DFT results

WTc3C2 in P-6m2, #187
functional: r2SCAN
net spin moment: 0.00 μB per atom

Fe2CuGe in P4/mmm, #123
functional: r2SCAN
remark: the magnetic order is undecided
largest atomic magnetic moment: 2.74 μB
magnetisation μ0M: 1.23 T
Fermi-level spin polarization magnitude: 7 %
lowest energy among non-FM spin configurations, referenced to FM: 0.0 meV per magnetic atom